pair of neutral Sr and Ta atoms in vacuum, lowest electronic state found, relative to the separate atoms; scalar-relativistic LDA (remark: not checked against measurements; lacks spin-orbit coupling, which matters here); interaction energy (1.8 Å apart) 5.774 eV; interaction energy (2 Å apart) 1.668 eV; interaction energy (2.2 Å apart) -0.052 eV; interaction energy (2.4 Å apart) -0.888 eV; interaction energy (2.6 Å apart) -1.217 eV
pair of neutral He and V atoms in vacuum, lowest electronic state found, relative to the separate atoms; scalar-relativistic LDA (remark: not checked against measurements); interaction energy (0.6 Å apart) 74.13 eV; interaction energy (0.7 Å apart) 46.18 eV; interaction energy (0.8 Å apart) 29.51 eV; interaction energy (0.9 Å apart) 18.70 eV; interaction energy (1 Å apart) 11.69 eV; interaction energy (1.1 Å apart) 7.025 eV
pair of neutral F and Sc atoms in vacuum, lowest electronic state found, relative to the separate atoms; scalar-relativistic ωB97M-V (remark: not checked against measurements); interaction energy (0.9 Å apart) 47.96 eV; interaction energy (1 Å apart) 28.35 eV; interaction energy (1.1 Å apart) 15.75 eV; interaction energy (1.2 Å apart) 7.246 eV; interaction energy (1.3 Å apart) 1.560 eV; interaction energy (1.4 Å apart) -2.075 eV
pair of neutral Ti and Au atoms in vacuum, lowest electronic state found, relative to the separate atoms; scalar-relativistic r2SCAN (remark: not checked against measurements); interaction energy (0.3 Å apart) 9742.3 eV; interaction energy (0.35 Å apart) 6520.3 eV; interaction energy (0.4 Å apart) 4465.7 eV; interaction energy (0.45 Å apart) 3141.2 eV; interaction energy (0.5 Å apart) 2273.9 eV; interaction energy (0.6 Å apart) 1263.9 eV
pair of neutral Zn and Rh atoms in vacuum, lowest electronic state found, relative to the separate atoms; scalar-relativistic r2SCAN (remark: not checked against measurements); interaction energy (0.3 Å apart) 8509.0 eV; interaction energy (0.35 Å apart) 5712.5 eV; interaction energy (0.4 Å apart) 3956.4 eV; interaction energy (0.45 Å apart) 2845.3 eV; interaction energy (0.5 Å apart) 2074.4 eV; interaction energy (0.6 Å apart) 1079.9 eV
an isolated pair of neutral H and Si atoms, lowest electronic state found, relative to the separate atoms; scalar-relativistic PBE0 (remark: not checked against measurements); interaction energy (0.05 Å apart) 2939.2 eV; interaction energy (0.07 Å apart) 1894.5 eV; interaction energy (0.1 Å apart) 1145.1 eV; interaction energy (0.125 Å apart) 811.7 eV; interaction energy (0.15 Å apart) 600.1 eV; interaction energy (0.2 Å apart) 358.1 eV
pair of neutral N and Na atoms in vacuum, lowest electronic state found, relative to the separate atoms; scalar-relativistic CCSD(T) (remark: not checked against measurements; less sure, as one determinant describes the pair poorly); interaction energy (2 Å apart) -0.522 eV
an isolated pair of neutral Li and Lu atoms, lowest electronic state found, relative to the separate atoms; scalar-relativistic Hartree-Fock (remark: not checked against measurements); interaction energy (0.9 Å apart) 52.24 eV; interaction energy (1 Å apart) 34.86 eV; interaction energy (1.1 Å apart) 23.43 eV; interaction energy (1.2 Å apart) 15.92 eV; interaction energy (1.3 Å apart) 11.00 eV; interaction energy (1.4 Å apart) 7.751 eV
pair of neutral Kr and Cs atoms in vacuum, lowest electronic state found, relative to the separate atoms; scalar-relativistic PBE0 (remark: not checked against measurements); interaction energy (0.3 Å apart) 11423.4 eV; interaction energy (0.35 Å apart) 7799.1 eV; interaction energy (0.4 Å apart) 5361.0 eV; interaction energy (0.45 Å apart) 3810.0 eV; interaction energy (0.5 Å apart) 2810.7 eV; interaction energy (0.6 Å apart) 1641.1 eV
pair of neutral As and Tl atoms in vacuum, lowest electronic state found, relative to the separate atoms; scalar-relativistic LDA (remark: not checked against measurements); interaction energy (0.35 Å apart) 9176.8 eV; interaction energy (0.4 Å apart) 6328.2 eV; interaction energy (0.45 Å apart) 4471.1 eV; interaction energy (0.5 Å apart) 3187.1 eV; interaction energy (0.6 Å apart) 1688.7 eV; interaction energy (0.7 Å apart) 967.1 eV
pair of neutral He and Ge atoms in vacuum, lowest electronic state found, relative to the separate atoms; scalar-relativistic ωB97M-V (remark: not checked against measurements); interaction energy (0.07 Å apart) 7812.7 eV; interaction energy (0.1 Å apart) 4583.1 eV; interaction energy (0.125 Å apart) 3201.8 eV; interaction energy (0.15 Å apart) 2336.5 eV; interaction energy (0.2 Å apart) 1340.4 eV; interaction energy (0.25 Å apart) 824.1 eV
pair of neutral Sb and Hg atoms in vacuum, lowest electronic state found, relative to the separate atoms; scalar-relativistic r2SCAN (remark: not checked against measurements); interaction energy (0.4 Å apart) 8794.9 eV; interaction energy (0.45 Å apart) 6150.1 eV; interaction energy (0.5 Å apart) 4456.2 eV; interaction energy (0.6 Å apart) 2506.9 eV; interaction energy (0.7 Å apart) 1453.9 eV; interaction energy (0.8 Å apart) 870.6 eV
pair of neutral Ba and Lu atoms in vacuum, lowest electronic state found, relative to the separate atoms; scalar-relativistic LDA (remark: not checked against measurements); interaction energy (0.4 Å apart) 8421.9 eV; interaction energy (0.45 Å apart) 5793.0 eV; interaction energy (0.5 Å apart) 4119.0 eV; interaction energy (0.6 Å apart) 2234.9 eV; interaction energy (0.7 Å apart) 1266.6 eV; interaction energy (0.8 Å apart) 746.8 eV
pair of neutral Ru and Au atoms in vacuum, lowest electronic state found, relative to the separate atoms; scalar-relativistic r2SCAN (remark: not checked against measurements); interaction energy (0.4 Å apart) 7858.1 eV; interaction energy (0.45 Å apart) 5460.7 eV; interaction energy (0.5 Å apart) 3890.7 eV; interaction energy (0.6 Å apart) 2129.4 eV; interaction energy (0.7 Å apart) 1229.2 eV; interaction energy (0.8 Å apart) 719.3 eV
an isolated pair of neutral Ar and V atoms, lowest electronic state found, relative to the separate atoms; scalar-relativistic LDA (remark: not checked against measurements); interaction energy (0.2 Å apart) 7969.8 eV; interaction energy (0.25 Å apart) 5080.9 eV; interaction energy (0.3 Å apart) 3336.8 eV; interaction energy (0.35 Å apart) 2280.1 eV; interaction energy (0.4 Å apart) 1606.3 eV; interaction energy (0.45 Å apart) 1160.1 eV
pair of neutral Be and Mn atoms in vacuum, lowest electronic state found, relative to the separate atoms; scalar-relativistic MP2 (remark: not checked against measurements; less sure, as one determinant describes the pair poorly); interaction energy (1.3 Å apart) 7.268 eV; interaction energy (1.4 Å apart) 5.840 eV; interaction energy (1.6 Å apart) 3.377 eV; interaction energy (1.8 Å apart) 2.403 eV